First-principles data

## Co₅CuPt₂ [#65]
DFT-LDA results
net magnetic moment: 1.08 μB per atom